DFT results

We ran PBEsol on MgZn3SeTe2S in Pm, No. 6 and found that its energy of formation is -0.61 eV per atom.

When HfTiLi in P4/nmm is calculated with MS-PBEl, the energy of formation is 0.19 eV per atom.